{"formula": "zincblende InAs", "sg": "#216", "case": "Cu interstitial (Cu(i)), charge state +1, free-carrier scattering neglected", "xc": "r2SCAN + T-matrix and Boltzmann transport", "remark": "this method missed its lab check on dopants that give free carriers; the defect's scattering is probably a little low; the host's gap nearly or wholly closes in this functional", "300 K lattice thermal conductivity at a defect density of 1E17 cm-3 [W/m·K]": 24.2, "κL at 300 K with 1 × 10¹⁸ defects/cm³ [W/m·K]": 23.9, "kL (300 K, defect conc. 1e19 cm⁻³) [W/m·K]": 22.0, "kph (300 K, defect conc. 1e20 cm⁻³) [W/m·K]": 15.4, "κph (T = 300 K, n_def = 1 × 10²¹ cm⁻³) [W/m·K]": 7.75}
{"formula": "monoclinic HfO2", "case": "Li interstitial (Li(i)), charge 0, spin 1/2, about C1 symmetry, nucleus: Hf with 7 O at 2.05 to 2.26 Å, 5.62 Å from the atom with the most spin", "xc": "r2SCAN on HSE06 geometries", "remark": "this charge is never the stable one", "Voronoi spin population of the atom [electrons]": 0.012}
{"formula": "LaF3(0001)", "case": "ligand transfer F* + In(CH3)3 → CH3* + InF(CH3)2, which hands CH3 to a top La atom (originally bonded to 9 F), 1.33 nm² cell", "xc": "HSE06-D3(BJ)//r2SCAN+rVV10", "remark": "r2SCAN+rVV10 missed its lab check on barriers; no saddle was found", "activation barrier relative to the adsorbed state [eV]": 2.79}
{"formula": "non-crystalline In–Ga–Zn oxide with [In]:[Ga]:[Zn] = 3:1:1", "case": "In atom (bonded to 6 O; to 5 O without the defect; 2.79 Å from the defect) at interstitial H (charge +1; as a hydroxyl; nearest metals In at 2.5 Å, Zn at 2.6 Å, In at 2.8 Å, In at 2.8 Å and Zn at 2.8 Å)", "xc": "HSE06 on r2SCAN geometries", "remark": "such values missed their lab check, which had only other elements; a learned potential made the glass; includes a lasting rearrangement of the glass; the sign means little, as η is near 1", "nuclear quadrupole interaction constant C_Q(¹¹⁵In) [MHz]": -113}
{"formula": "free-standing (101) slab of tetragonal (P42/nmc) Hf0.5Zr0.5O2 with 3 cation layers", "case": "4 H2O adsorbed on each side of the slab per 45 Å² cell, Hf and Zr on alternating planes, indexed to a 3.6 × 3.6 × 5.2 Å bulk cell", "xc": "r2SCAN+rVV10", "remark": "not checked against measurements; it may have no barrier to the lower form; sensitive to the arrangement of H; only metastable", "abs. face-to-face vacuum-level offset [eV]": 0.03, "ionisation potential shift relative to the clean slab (measured from the bulk valence band maximum, averaged over the two faces) [eV]": -1.81}
{"formula": "Cu2O", "sg": "Pn-3m", "case": "N on O's site next to interstitial H, charge 0, atom: Cu with 1 N at 1.87 Å and 1 O at 1.88 Å, 1.9 Å from the defect", "xc": "PBEsol ΔSCF on r2SCAN geometries", "remark": "such values missed their lab check, which had only other elements", "Cu 2p core-level shift (CLS) referenced to the ideal bulk crystal [eV]": 0.15}
{"formula": "RhAl", "sg": "#221", "case": "Al randomly substituted for Rh, Rh-site fraction 6%, overall site fraction 2.8/100, no phonons, direction-averaged", "xc": "PBEsol + Kubo-Greenwood", "remark": "not checked against measurements", "ρ_res [uOhm cm]": 50.1, "specific residual resistivity of the defects ρ0/c [μΩ cm per % of sites]": 18}
{"formula": "ZrRu3C", "sg": "#221", "case": "r²SCAN geometry", "xc": "r2SCAN with spin–orbit coupling", "Sharvin conductance per unit area through the (001) plane [×10¹⁵ S/m²]": 0.478, "Sharvin conductance per unit area through the (110) plane [×10¹⁵ S/m²]": 0.440, "Sharvin conductance per unit area through the (111) plane [×10¹⁵ S/m²]": 0.450}
{"formula": "one Ir atom on free-standing single-layer 1H-MoS2 with 2 S vacancies at nearest separation across the two faces, at +4% (tensile) biaxial strain", "xc": "r2SCAN+rVV10", "remark": "this method missed its lab check", "Eb at the lowest-energy site, relative to the free atom (positive = bound) [eV]": 7.06, "energy at the top of the pass-through barrier, relative to the atom far from the sheet [eV]": -6.59, "energy relative to bulk Ir at its deepest site [eV]": 0.53, "ΔETS for passing through the sheet (ref. bulk Ir) [eV]": 1.00, "ΔE at the most stable site, relative to an adatom on the defect-free sheet [eV]": -3.60, "energy of the penetration transition state referenced to the adatom on the pristine sheet [eV]": -3.13}
{"formula": "fourth intermediate in the aqueous oxidation of the Ge-Ge bond of GeF3-GeH3 (a cluster model of germanium) by HO2⁻", "case": "3 further explicit waters, etchant at 1 mol/L, multistep oxidation; at this point: adduct", "xc": "ωB97M-V/SMD//B3LYP-D4", "WBI(Ge–Ge_leaving)": 0.90, "IAO charge on the central Ge atom [e]": 1.46, "net atomic charge of the leaving Ge from IAO population analysis [e]": 0.30, "Wiberg bond index of the newly formed Ge–O bond": 0.39}
{"formula": "anatase TiO2", "case": "Pt interstitial (Pt(i)), μi = μi(pure element) for every species", "xc": "r2SCAN with HSE06 band edges", "remark": "a lower state may be missing; not checked against measurements", "midgap formation energy [eV]": 1.04, "preferred defect charge q with the electron chemical potential at mid-gap [e]": 2}
{"formula": "non-crystalline SiOCN with 11 atom % H (represented by Si40O40N18C10H14)", "case": "one triplet O2 molecule, at one cell's bottleneck, in a ring of 9 Si, 2 C, 4 N and 3 O atoms, centred 1.97 Å from the nearest atom of the undisturbed glass, closest contact O to H 2.37 Å", "xc": "transition-state theory on r2SCAN+rVV10", "remark": "not checked against measurements; the glass is a bond-switching model; the search can miss sites where the gas takes an electron or reacts; uncertain by an order of magnitude or more; a real film may be far more permeable", "decimal logarithm of the permeability P (mol m⁻¹ s⁻¹ Pa⁻¹) of that simulation cell in the dilute-gas limit at 25 °C": -28.2, "decimal logarithm of the permeability P (mol m⁻¹ s⁻¹ Pa⁻¹) of that simulation cell in the dilute-gas limit at 200 °C": -23.3, "decimal logarithm of the permeability P (mol m⁻¹ s⁻¹ Pa⁻¹) of that simulation cell in the dilute-gas limit at 400 °C": -20.8}
{"formula": "one Sb atom replacing one Si atom 5.1 Å under the Si-terminated (011) face of PtSi", "case": "unit cell with b < a < c", "xc": "rev-vdW-DF2", "remark": "this method missed its lab check on pure metals", "ΔE_sub (Sb from SbH3(g) − 3/2 H2(g), Si to Si(s)) [eV]": 0.08}
{"formula": "(101) face of alpha-cristobalite SiO2 carrying 4.9 hydroxyls per square nanometre as single silanols", "case": "C atom (in C6H18N3Sn; bonded to 3 H and N; one of 6 alike) of the adsorbed product of the step O-H* + Sn(NMe2)4 → O-Sn(NMe2)3* + HNMe2, adsorbate coverage of 0.61 per nm²", "xc": "r2SCAN ΔSCF on r2SCAN+rVV10 geometries", "remark": "its lab check passed, but had no case like this; the product may have lower forms", "C 1s XPS binding energy referred to the vacuum level of the surface before adsorption and calibrated to a single measured peak [eV]": 291.40}
{"formula": "clean ruthenium (0001) surface", "case": "reaction [CHO2]* + HfCp(NMe2)3 → NMe2* + [CHO2]Hf(C5H5)(NMe2)2* (HfCp(NMe2)3 = (cyclopentadienyl)tris(dimethylamido)hafnium) at a full inhibitor layer of HCOOH (bound by HCOOH → CHO2* + ½ H2; 7.6 per nm²), less one molecule per cell,, 1.57 nm² supercell, gas pressure 10 Pa", "xc": "transition-state theory on rev-vdW-DF2//r2SCAN+rVV10", "remark": "not checked against measurements; with estimated vibrations", "log10 of the rate constant from the adsorbed state in s⁻¹ at 250 °C": -14.1}
{"formula": "atomic N on the H-terminated Si(110) surface, with every outermost Si atom capped by one H", "case": "0.80 adsorbates per nm²", "xc": "r2SCAN+rVV10", "remark": "at best metastable, as a reacted form is lower in r2SCAN+rVV10; a bond of the surface opens", "shortest N_ads–Si_surf bond distance [Å]": 1.67}